compound & method & energy from the start [eV] \\
\hline
Si: silicon with 1 C, 2 O and 1 H added, and 1 Si removed, structure 2ef17a & PBEsol & 1.15 \\
Al2O3: α-Al2O3 with 1 Ga and 1 O added, and 1 Al removed, structure 37a1af & r²SCAN & -0.19 \\
single-layer WS2 after addition of 1 Au, 1 P and 1 W and removal of 2 S (structure 218129) & PBEsol & -1.00 \\
SiO2: α-quartz with 1 C, 2 O and 1 H added, and 1 Si removed, in charge state +1, structure 8617d0 & PBEsol & -1.13 \\
SiC: 4H-SiC with 2 Al and 3 C added, and 2 Si removed, in charge state −1, structure 33b25c & PBEsol & -0.32 \\
InAs: the InAs(110) surface with 1 O and 2 S added, structure 58aa18 & PBEsol & -0.92 \\
HfO2: the (−111) surface of monoclinic HfO2 with 1 C, 1 O and 2 H added, structure 137b64 & PBEsol & -1.41 \\
AlN: AlN with 1 C added, and 1 Al and 2 N removed, in charge state +1, structure 9de0c1 & r²SCAN & -3.55 \\